Calculations on Mn_Si in 4H-SiC [P63mc] (4H, Si(k) site, charge state -1, 4 unpaired electrons) with r2SCAN (remark: rough, as its electronic state depends on the k-points) yield a displacement of Mn from the lattice site of 0.01 Å.